DFT results

| compound | space group | system | method | result |
|---|---|---|---|---|
| hexagonal ZrPdSn | P6₃mc | - | MACE-MPA-0 (machine-learned potential) | formation energy from the elements -0.75 eV per atom |
| AlVO4 | F-43m | at 4.5 GPa | HSE06 | theoretical smallest direct gap 5.431 eV |